Calculated properties

With LAK on r2SCAN geometries, we obtain for an O atom (bonded to 1 In, 1 Ga and 1 Zn; 3.30 Å from the defect) at an O vacancy holding one H (charge -1; as H on metal; the missing O was bonded to 3 In; nearest metals In at 2.0 Å, In at 2.2 Å, In at 2.3 Å, Ga at 3.2 Å and Zn at 3.6 Å) in a-InGaZnO4 at a low density of 4.75 g/cm³ (remark: such values missed their lab check; a learned potential made the glass; it may ionize in a larger cell; metals trap two of the electrons, and in HSE06 such forms are almost never as stable as charge +1) an electric quadrupole coupling constant C_Q of the O-17 nucleus of 3.66 MHz.